DFT results

According to TASK on r²SCAN geometries, tetragonal SnO₂ (P42/mnm) doped with 8.6×10²⁰ cm⁻³ H (1.56% of the O sites) (periodically doped with neutral impurities, r2SCAN cell parameters from before doping, excluding SOC) (remark: not checked against measurements; the Fermi level is uncertain) has a height of the Fermi level above the conduction band bottom of 0.856 eV.
At the LAK on r²SCAN geometries level, ZnO:Al (P6₃mc) with [Al] = 5.9×10²⁰ cm⁻³ (1.39% of Zn sites) (periodically doped with neutral impurities, r2SCAN cell parameters from before doping, excluding SOC) (remark: not checked against measurements) shows a Fermi level position above the conduction band edge of the undoped host in the rigid-band approximation (RBA) at the same electron count of 0.835 eV and a rigid-band density of states at the Fermi level of the undoped host at the same electron concentration of 1.4e+21 per eV per cm³.
At the LAK on r²SCAN geometries level, ZnO:F (P6₃mc) with [F] = 8.8×10²⁰ cm⁻³ (2.08% of O sites) (periodically doped with neutral impurities, r2SCAN cell parameters from before doping, excluding SOC) (remark: not checked against measurements) shows a height of the Fermi level above the conduction band bottom of 1.014 eV.
According to TASK on r²SCAN geometries, SiGe:Sb (F-43m, N_Sb = 7.3×10²⁰ cm⁻³, 3.12% of Ge sites) (ordered alloy supercell, periodic charge-neutral doping, pristine r2SCAN lattice constants, SOC not included) (remark: not checked against measurements) has a Fermi level position above the conduction band edge of the undoped host in the rigid-band approximation (RBA) at the same electron count of 0.237 eV and a rigid-band density of states at the Fermi level of the undoped host at the same electron concentration of 4.6e+21 per eV per cm³.
According to TASK on r²SCAN geometries, SnO₂ (P42/mnm) heavily doped with W to 1.1×10²¹ cm⁻³ (4.17% substitution of Sn) (periodically doped with neutral impurities, r2SCAN cell parameters from before doping, excluding SOC) (remark: not checked against measurements; dopant states pin the Fermi level, so the carrier count is an estimate) has a Fermi level position above the conduction band edge of the undoped host in the rigid-band approximation (RBA) at the same electron count of 0.759 eV and a rigid-band density of states at the Fermi level of the undoped host at the same electron concentration of 1.1e+21 per eV per cm³.
According to r2SCAN, GaN (P63mc) with O on 1.39% of the N sites (6.1×10²⁰ cm⁻³) (periodic array of neutral dopants, at the undoped r2SCAN lattice, no spin-orbit coupling) (remark: not checked against measurements) has a Fermi level referenced to the CBM in the charged, jellium-compensated undoped cell with as many conduction electrons of 0.970 eV.
According to LAK on r²SCAN geometries, GaN:Sn (P6₃mc) with [Sn] = 9.2×10²⁰ cm⁻³ (2.08% of Ga sites) (periodically doped with neutral impurities, r2SCAN cell parameters from before doping, excluding SOC) (remark: not checked against measurements) has a Fermi level position above the conduction band edge of the undoped host in the rigid-band approximation (RBA) at the same electron count of 1.134 eV and a rigid-band density of states at the Fermi level of the undoped host at the same electron concentration of 1.7e+21 per eV per cm³.
According to HSE06 on r²SCAN geometries, 3C-SiC (F-43m) with P on 3.12% of the C sites (1.5×10²¹ cm⁻³) (periodic array of neutral dopants, at the undoped r2SCAN lattice, no spin-orbit coupling) (remark: not checked against measurements) has a height of the Fermi level above the conduction band bottom of 0.625 eV.